{"formula": "an extra Ti atom in amorphous NbN", "case": "relaxed from the largest voids, mean over sites", "xc": "r2SCAN meta-GGA", "remark": "a learned potential made the glass", "QB(Ti) at the TS of the lowest-Ea hop [e]": 1.52, "volume enclosed by the zero-flux surfaces around Ti at the lowest-barrier hop's saddle point [Å³]": 10.2, "local magnetic moment of Ti at the transition state of the lowest-barrier jump [Bohr magnetons]": 0.0, "NN distance of Ti (saddle point, lowest-barrier hop) [Å]": 1.94}
{"formula": "InGaZnO4", "sg": "P2/m", "case": "vacancy of In, Ga and Zn ordered in rows, charge -1, spin 1, on the In site with 6 O at a mean 2.19 Å, about C2h symmetry, nucleus: Ga with 5 O at 1.86 to 2.21 Å, 3.97 Å from the atom with the most spin, mean of 4 alike", "xc": "PBEsol on HSE06 geometries", "remark": "this charge is never the stable one", "e²qQ/h for ⁶⁹Ga [MHz]": -10.5, "∫(ρ↑ − ρ↓) dV over the atom's Voronoi cell [electrons]": 0.000}